{"compound": "Ni3RhPt4", "space_group": "No. 139", "method": "GGA-PBEsol", "calculated density [g/cc]": 16.59, "average nearest-neighbor distance [angstrom]": 2.647, "a-axis lattice constant [angstrom]": 5.353, "cell length c [angstrom]": 7.401, "average nearest-neighbor distance at the 12-coordinate Rh site [angstrom]": 2.657}
{"compound": "BaPbSn2O6", "space_group": "R32", "method": "HSE06 hybrid DFT", "calculated E_gap [eV]": 2.80}
{"compound": "NbNi4Al", "space_group": "No. 216", "method": "MS-PBEl", "cell volume per atom [A^3/atom]": 12.1}
{"compound": "NbWMn2", "space_group": "No. 221", "method": "EV93", "density of electronic states g(E) within roughly 0.4 eV on either side of the Fermi level [states/eV per atom]": 1.101}
{"compound": "SrMoPO2", "space_group": "P4/mmm", "system": "at 12 GPa", "method": "r2SCAN meta-GGA", "volume change [%]": -6.814}
{"compound": "Be2Zn2STe3", "space_group": "R3m", "system": "+2.25% shear strain between [11-20] and [0001]", "method": "r²SCAN+D3(BJ)", "calculated smallest valence-to-conduction band gap at the same k-point [eV]": 1.221}
{"compound": "CoNi4Cu3", "space_group": "No. 10", "system": "(001) biaxial strain, ε = -1%", "method": "GGA-PBEsol", "density of electronic states g(E) within roughly 0.2 eV on either side of the Fermi level [states/eV per atom]": 1.119, "spin polarization near the Fermi level [%]": -58.67, "maximum local spin moment [μ_B]": 1.725, "elastic strain energy [meV/atom]": 2.920, "mean biaxial stress (tension positive) [GPa]": -4.396}
{"compound": "Ca4Au4Si3Ge", "space_group": "No. 146", "method": "MACE-MPA-0 (machine-learned potential)", "elastic tensor component C44 [GPa]": 8.84, "Poisson's ratio from the Hill-averaged bulk and shear moduli": 0.428, "polycrystalline P-wave velocity [km s⁻¹]": 3.323, "polycrystalline shear wave velocity [km s⁻¹]": 1.179, "θD from elastic constants [K]": 139.5}
{"compound": "Zr3Ir", "space_group": "Pm-3n", "method": "GGA-PBEsol", "softest optical mode frequency at q = 0 (negative if unstable) [cm^-1]": 94.57}
{"compound": "CaIn2GeO6", "space_group": "No. 148", "system": "R-3-ordered, unlike-pair fraction 40%", "method": "GGA-PBEsol", "calculated E_gap [eV]": 2.40}
{"compound": "La2AsBi", "space_group": "No. 123", "method": "GGA-PBEsol", "cell volume per atom [A^3/atom]": 31.9}
{"compound": "CaTiF6", "space_group": "No. 225", "system": "(001) biaxial strain, ε = -1%", "method": "GGA-PBEsol", "remark": "doubtful", "me* [mₑ]": 4.21}
{"compound": "In2B2N3P", "space_group": "No. 44", "method": "SCAN0", "calculated smallest valence-to-conduction band gap at the same k-point [eV]": 1.829}
{"compound": "Ti4CrMoCo2", "space_group": "No. 123", "method": "vdW-DF-C09", "net magnetic moment μ [μB per atom]": 0.13}
{"compound": "Sn5Pb4Si3", "space_group": "No. 156", "system": "(11-20) biaxial strain, ε = -1.5%", "method": "GGA-PBEsol", "calculated E_gap [eV]": 0.00}
{"compound": "Ru8Ga", "space_group": "No. 139", "method": "MACE-MPA-0 (machine-learned potential)", "GH [GPa]": 136.8, "Young's modulus (Voigt–Reuss–Hill average) [GPa]": 346.6, "elastic tensor component C11 [GPa]": 400.6, "elastic tensor component C12 [GPa]": 153.9, "elastic tensor component C13 [GPa]": 174.0, "elastic tensor component C33 [GPa]": 420.6}
{"compound": "RhPtNiGa", "space_group": "No. 216", "system": "(110) biaxial strain, ε = +2.25%", "method": "PET-OMat-S (machine-learned potential)", "cell volume per atom [A^3/atom]": 14.0}
{"compound": "Si3GeSn2", "space_group": "P3m1", "method": "AM05", "density of electronic states g(E) within roughly 0.4 eV on either side of the Fermi level [states/eV per atom]": 0.178}
{"compound": "Fe2PdPtTe8", "space_group": "C2/m", "system": "+1% biaxial strain in the (001) plane", "method": "GGA-PBEsol", "a-axis lattice constant [angstrom]": 10.70, "unit-cell parameter b [angstrom]": 7.806, "cell length c [angstrom]": 8.585, "calculated density [g/cc]": 8.446, "average nearest-neighbor distance [angstrom]": 2.579, "maximum distance from Te to its first-shell neighbors [angstrom]": 2.733}
{"compound": "MgHg2Zn3Te6", "space_group": "No. 25", "system": "at a pressure of 4 GPa", "method": "PBEsol+D3", "me* [mₑ]": 0.08}
{"compound": "Ta2VSnSe8", "space_group": "P3m1", "method": "r2SCAN meta-GGA", "density of electronic states g(E) within roughly 0.4 eV on either side of the Fermi level [states/eV per atom]": 0.439, "spin polarization near the Fermi level [%]": 34.30, "maximum local spin moment [μ_B]": 1.411}
{"compound": "PtIr2Si2", "space_group": "No. 164", "method": "DFT-LDA", "density of electronic states g(E) within roughly 0.2 eV on either side of the Fermi level [states/eV per atom]": 0.492}
{"compound": "NaCl-type SnSe", "system": "starting from the halite prototype", "method": "DFT-LDA", "remark": "doubtful: it includes the strain energy of another functional's geometry", "total-energy difference E − E_Cmcm [meV/atom]": -10.29}
{"compound": "WPd3Cu2", "space_group": "P4/mmm", "system": "-1% biaxial strain in the (001) plane", "method": "HSE03", "density of electronic states g(E) within roughly 0.2 eV on either side of the Fermi level [states/eV per atom]": 0.440}
{"compound": "FeNiSi", "space_group": "No. 194", "method": "rev-vdW-DF2", "enthalpy of formation [eV atom⁻¹]": -0.38}
{"compound": "Ba2Sc2O5", "space_group": "Pbam", "system": "at 4 GPa", "method": "rigid-ion Morse (force field)", "cell volume per atom [A^3/atom]": 15.2}
{"compound": "Rb2CaMgSb2", "space_group": "I4mm", "method": "PET-MAD-S 1.6 (machine-learned potential)", "GH [GPa]": 12.57, "Young's modulus (Voigt–Reuss–Hill average) [GPa]": 31.31, "highest Gamma-point phonon wavenumber of the calculated cell [cm^-1]": 253.1, "energy relative to the P-4m2 ordering [meV/atom]": 6.332, "Poisson's ratio from the Hill-averaged bulk and shear moduli": 0.246, "polycrystalline P-wave velocity [km s⁻¹]": 3.239}
{"compound": "LiBaPb3B3N6", "space_group": "No. 166", "method": "PET-MAD-S 1.6 (machine-learned potential)", "elastic tensor component C44 [GPa]": 28.01, "Poisson's ratio from the Hill-averaged bulk and shear moduli": 0.336, "polycrystalline P-wave velocity [km s⁻¹]": 4.111, "polycrystalline shear wave velocity [km s⁻¹]": 2.046, "θD from elastic constants [K]": 275.6}
{"compound": "Ge4H8N2S2", "space_group": "No. 15", "method": "rVV10", "enthalpy of formation [eV atom⁻¹]": 0.09}
{"compound": "CH7P7S4", "space_group": "No. 7", "method": "rVV10", "softest optical mode frequency at q = 0 (negative if unstable) [cm^-1]": 22.50}
{"compound": "SiPb", "space_group": "No. 119", "method": "r2SCAN meta-GGA", "density of electronic states g(E) within roughly 0.2 eV on either side of the Fermi level [states/eV per atom]": 0.445, "average electron speed at the Fermi level [10⁵ m/s]": 12.20}
{"compound": "Mn5Tl2Al", "space_group": "No. 139", "method": "GGA-PBEsol", "remark": "not the ground state", "calculated density [g/cc]": 10.25, "average nearest-neighbor distance [angstrom]": 2.595, "a-axis lattice constant [angstrom]": 4.010, "cell length c [angstrom]": 14.32, "average nearest-neighbor distance at the 8-coordinate Tl site [angstrom]": 2.845}